DFT results

DFT-HSE06 run on BaSrTlInI6 [R3, rhombohedral] (remark: doubtful: it includes the strain energy of another functional's geometry) finished: energy of mixing from BaSrTl2I6 and BaSrIn2I6 in the R3 structure = 0.146 meV/atom